Computed values

cubic SrTiO$_{3}$ by RPBE => wavenumber of the lowest-lying optical phonon at the Brillouin zone centre (negative if imaginary) -176.2 cm⁻¹